Calculated properties

## GaIn5Se3S3 (space group #8)
rVV10 results
bulk modulus K: 29 GPa

## Co3V (space group #221), Re substitutional on vanadium (Re_V), 1 in 8
PET-OMat-S (machine-learned potential) results
substitution energy E_sub: 0.82 eV

## ordered PtS0.2Se1.6Te0.2 (space group #156)
DFT-LDA results
density of states within about 0.4 eV of the Fermi energy: 0.296 states/eV per atom

## CuBC4N4 (space group P-43m), V substituting for Cu, 1 in 4
r²SCAN results
remark: doubtful: two programs disagree under PBEsol
largest single-site spin moment (m_max): 2.156 μ_B

## VAl2B2O7 (space group R32), W substituting for V, 1 in 4
r²SCAN results
total magnetization of the cell: 11 μ_B
largest single-site spin moment (m_max): 2.449 μ_B

## Sn3TaS8 (space group #10)
BEEF-vdW results
density of states within about 0.4 eV of the Fermi energy: 0.175 states/eV per atom

## AuCu2Co2Hf3 (space group #40)
PET-OMat-S (machine-learned potential) results
bulk modulus K: 143 GPa

## Sn5S9Se (space group P3m1), In substituting for Sn (site 5 of 5), 1 in 15
vdW-DF2 results
remark: doubtful: it includes the strain energy of another functional's geometry
substitution energy E_sub: 0.51 eV